Simulation summary

formula	system	theory	remark	result
Pca2_1 HfO<sub>2</sub> (101) slab in vacuum (6 cation layers)	polar axis c, bare	LDA on r²SCAN+rVV10 geometries	not checked against measurements; includes the effect of the field from its faces' net charge; it may have no barrier to the lower form; only metastable	surface excess energy per unit area relative to the parent crystal, averaged over both sides 2.194 J/m2; energy above the bulk monoclinic (P21/c) polymorph 879.2 meV per cation
a free-standing (001) film of 2 cation layers cut from polar orthorhombic (Pca21) ZrO2	polar axis c, with 1 × (F⁻ added on the positive face and O replaced by F on the negative face) per 27 Å² cell, faces named by its polarization as cut	r²SCAN+rVV10	not checked against measurements; the film left that phase as it relaxed, and what it became depends on the search	slab excess energy over the bulk crystal and isolated HF and H<sub>2</sub>O at 0 K, divided by the combined area of both faces 0.987 J/m2; energy measured from bulk monoclinic (P21/c) and reservoirs of free HF and H<sub>2</sub>O at 0 K 857.4 meV per cation; electron potential energy in vacuum outside the positive polar surface minus that outside the negative one 0.86 eV
Pca2_1 Hf<sub>0.5</sub>Zr<sub>0.5</sub>O<sub>2</sub> (101) slab in vacuum (10 cation layers)	polar axis c, Hf and Zr in alternate planes, bare	one-shot HSE06 on r²SCAN+rVV10 orbitals and geometries	not checked against measurements; includes the effect of the field from its faces' net charge	surface excess energy per unit area relative to the parent crystal, averaged over both sides 1.851 J/m2; energy above the bulk monoclinic (P21/c) polymorph 491.4 meV per cation